Simulation summary

We ran r2SCAN on the (101̄0) surface of La₂Cu₆P₃ (space group P6̄2m) (12.4 Å thick film) and found that its surface energy is 0.9 J/m². We ran r2SCAN on the (11-20) surface of Co2AgAl4 (space group R3m) (4.2 Å film) (remark: doubtful: it includes the strain energy of another functional's geometry) and found that its surface energy is 1.4 J/m². When the (11-20) surface of MgHg3S3Se (space group R3m) (10.4 Å film) is calculated with r2SCAN+rVV10 (remark: doubtful: it includes the strain energy of another functional's geometry), the surface energy is 0.4 J/m². We ran r2SCAN+SOC on the (010) surface of Ca₂SnSe₄ (space group Pbam) (5.8 Å thick film) (remark: doubtful: it includes the strain energy of another functional's geometry) and found that its surface energy is 0.6 J/m². When the (010) surface of BaAg₅Ga₂ (space group Immm) (11.3 Å thick film) is calculated with PBEsol, the surface energy is 0.9 J/m². We ran LDA on the (100) surface of BaAu₂GaGe (space group P4/nmm) (9.2 Å thick film) (remark: doubtful: it includes the strain energy of another functional's geometry) and found that its surface energy is 1.0 J/m². When the (100) surface of TiRh₅Zn₂ (space group I4/mmm) (9.8 Å thick film) is calculated with HSE12 (remark: doubtful: it includes the strain energy of another functional's geometry), the surface energy is 2.2 J/m². We ran LDA on the (110) surface of YAg₂Al (space group Fm3̄m) (11.9 Å thick film) (remark: doubtful: it includes the strain energy of another functional's geometry) and found that its surface energy is 1.5 J/m².